First-principles data

compound  symmetry  system  functional  remark  result
zinc-blende aluminum arsenide  F-43m  Si-vacancy pair (Si_Al–V_Al), charge -2, atom: As with 3 Al at 2.40 to 2.41 Å, 2.2 Å from the defect  HSE06 ΔSCF on r2SCAN geometries  such values missed their lab check; one k-point can split like atoms by about 0.3 eV  As 3d XPS chemical shift relative to the defect-free host -1.51 eV
Al2O3/In0.5Ga0.5As(110) interface  -  As atom (bonded to 1 Si at 2.34 Å, 1 Ga at 2.53 Å and 1 In at 2.72 Å; bonded to the added Si; 0.6 Å into the In0.5Ga0.5As from the interface) at a Ga dangling bond (backed by three As) with Si in place of the Ga (charge +2; 1.4 Å into the In0.5Ga0.5As from the interface) in a stack  HSE06 ΔSCF  atoms' shifts narrowly missed their lab check; one small model of the interface; the alloy is an ordered stand-in  As 3d binding energy minus its average over interior sites of the In0.5Ga0.5As without the defect 0.88 eV
zinc-blende gallium(III) arsenide  F-43m  Mg-O pair (Mg_Ga–O_As), charge -2, atom: As with 3 Ga at 2.42 to 2.44 Å and 1 Mg at 2.69 Å, 2.7 Å from the defect  HSE06 ΔSCF on r2SCAN geometries  such values missed their lab check; one k-point can split like atoms by about 0.3 eV  As 3d XPS chemical shift relative to the defect-free host -0.90 eV
4H-silicon carbide  -  As-F pair (As_Si–F_C), 4H polytype, charge +2, on the C site with 4 Si at 1.89 Å and the Si site with 4 C at 1.89 to 1.90 Å, atom: As with 3 C at 1.95 to 1.98 Å, part of the defect  PBEsol ΔSCF on r2SCAN geometries  such values missed their lab check  As 3d core-level shift with respect to As_Si in the +1 charge state -0.99 eV
diamond-cubic germanium  -  As-Bi pair (As_Ge–Bi_Ge), at the measured lattice, charge 0, atom: As with 3 Ge at 2.44 Å, part of the defect  r2SCAN ΔSCF  such values missed their lab check; one k-point can split like atoms by about 0.3 eV  As 3d core-level shift with respect to As_Ge in the +1 charge state -1.17 eV; initial-state term of ΔE_B(As 3d) (reference: As on the Ge site, defect charge +1) -1.07 eV; final-state contribution to the As 3d core-level shift relative to As on the Ge site in charge state +1 -0.10 eV